Calculated properties

We ran r2SCAN+rVV10 on a near-interfacial H_i defect in the a-HfO2/single-layer WS2 heterostructure (0.4 Å into the monolayer WS2 from interface 1, bonded to 1 O at charge +1, bonded to 1 Hf at charge -1) (remark: one site in one model; one charge is only metastable; its depth differs with its charge; the same calculation in HSE06 missed its lab check) and found that its transition level above valence band of monolayer WS2 (+1/-1) is 1.86 eV.